First-principles data

orthorhombic ordered Sn0.125Ge0.125Si0.75 (space group Amm2) by DFT-LDA (remark: doubtful: it includes the strain energy of another functional's geometry) → energy of formation 0.1 eV/atom
tetragonal CaAuZn2Sn (space group I4mm) by SG4 → energy of formation -0.4 eV/atom
tetragonal MgZnCdHgSe4 (space group I-4) by HSE06 hybrid DFT → energy of formation -0.8 eV/atom
cubic Cs2RbSbF6 (space group Fm-3m) by HSE06 hybrid DFT → energy of formation -2.6 eV/atom
tetragonal Mg5ZnO6 (space group P-4m2) by r²SCAN+D3(BJ) → energy of formation -2.6 eV/atom
monoclinic ordered Cu5Sn0.5Ge0.5 (space group C2/m) by r2SCAN meta-GGA → energy of formation 0.0 eV/atom
orthorhombic Na3Ba2CaP2As (space group Amm2) by DFT (PBEsol) → energy of formation -0.8 eV/atom
cubic ScCu4In (space group F-43m) by PET-OMAD-S (machine-learned potential) → energy of formation -0.3 eV/atom